substitutional As at the Ge dangling-bond position (2 Ge + 1 O back bonds) near GeO2/Ge(001), 0.8 angstroms inside the germanium from interface 1 | HISS (remark: one site in one model; not checked against measurements) | passivation reaction energy (negative if exothermic) exchanging atoms with grey As and Ge (Fermi level at mid-gap of Ge): -0.53 eV